When Ti at the (10-11)[1-210] symmetric tilt grain boundary in hcp Ru (substituting for Ru, 2.53 solute atoms per nm²) is calculated with LAK + Landauer transport (remark: the same calculation in r2SCAN missed its lab check on pure metals' clean boundaries; may not be converged), the specific resistance added to the clean boundary's is 0.155 fΩ m², the specific resistance is 0.443 fΩ m², the mean electron reflection probability is 41.9 % and the Landauer conductance per area is 0.9469 ×10¹⁵ S/m². When Mg at the Σ9 (114)[1-10] symmetric tilt boundary in body-centred cubic Mo (substitutional solute on the Mo site, 4.75 atoms nm⁻²) is calculated with r2SCAN + Landauer transport (remark: this method missed its lab check on pure metals' clean boundaries; may not be converged), the specific resistance added to the clean boundary's is 0.25 fΩ m², the specific resistance is 1.14 fΩ m², the mean electron reflection probability is 58.4 % and the Landauer conductance per area is 0.5117 ×10¹⁵ S/m². When Ni at the Σ5 (210)[001] symmetric tilt grain boundary of Cu (fcc) (substitutional solute on the Cu site, 1.17 atoms nm⁻²) is calculated with PBEsol + Landauer transport (remark: the same calculation in r2SCAN missed its lab check on pure metals' clean boundaries; the solute hardly binds there; the solute's site lies off the boundary plane), the specific resistance added to the clean boundary's is 0.016 fΩ m², the specific resistance is 0.155 fΩ m², the mean electron reflection probability is 15.3 % and the Landauer conductance per area is 0.9824 ×10¹⁵ S/m².